Simulation summary

With DD-RSH-CAM, we obtain for a Cr-for-Si substitution (Cr_{Si}) in zinc blende Ge0.5Si0.5 [F-43m, cubic] (remark: this charge state isn't settled) a dNN(Cr–Ge) at q = +1 of 2.52 angstrom, a displacement of Cr from the lattice site in charge state +1 of 0.34 angstrom, a dNN(Cr–Ge) at q = 0 of 2.49 angstrom, a displacement of Cr from the lattice site in charge state 0 of 0.17 angstrom, a dNN(Cr–Ge) at q = -1 of 2.45 angstrom and a displacement of Cr from the lattice site in charge state -1 of 0.05 angstrom.